Calculations on La2Ni2Te in P-6m2, hexagonal with r2SCAN+rVV10, from the Fermi surface yield an average plasma frequency ωp of 2.20 eV. With r2SCAN, from the Fermi surface, we obtain for Ti5Si3N in P63/mcm, hexagonal an average plasma frequency ωp of 2.57 eV.